ZrTaIr2 (space group P4/mmm), neutral Zr-on-Ta antisite, 32-atom cell, from the pure elements | HSE (remark: doubtful: it includes the strain energy of another functional's geometry) | defect formation energy: -0.27 eV
FePt$_2$Au, thin (11-20)-oriented layer, roughly 8 Å in thickness, outermost Au sites occupied by Cu | HSE | net magnetization: 1.02 Bohr magnetons per atom